Compound & Space group & Method & Remark & Energy of mixing from Ga2BP3 and Ga2BSb3 in the Cc structure [meV/atom] \\
\hline
Ga$_{2}$BSbP$_{2}$ & No. 1 & HSEsol & doubtful: it includes the strain energy of another functional's geometry & 67.84 \\